{"formula": "PtPd3", "sg": "R-3m", "xc": "SevenNet-l3i5 (machine-learned potential)", "volume per atom [Å3/atom]": 15.5}
{"formula": "CaFeH6Mg", "sg": "F-43m", "case": "+1.5% equibiaxial strain in (110), other strain components zero", "xc": "SevenNet-0 (machine-learned potential)", "remark": "without LO-TO splitting", "maximum zone-center phonon frequency (no LO-TO splitting) [cm-1]": 2014}
{"formula": "C5Hf2Zr3", "sg": "R-3m", "case": "+1% (10-10) biaxial strain", "xc": "PBE", "lattice strain Δd/d0 of the (10-10) planes [%]": -0.503}
{"formula": "AsIn2P", "sg": "P-4m2", "xc": "PBEsol", "ρ [g/cm³]": 5.210, "average nearest-neighbor distance [Å]": 2.582, "a [Å]": 4.233, "unit-cell parameter c [Å]": 11.94, "average distance from the In site to its 4 nearest neighbors [Å]": 2.590}